Calculated properties

Crystal & Space group & Case & Functional & Remark & Formation energy [eV/atom] \\
\hline
AlGaCO & R3m & 1 + 1 superlattice & r²SCAN & doubtful: it includes the strain energy of another functional's geometry & -1.0 \\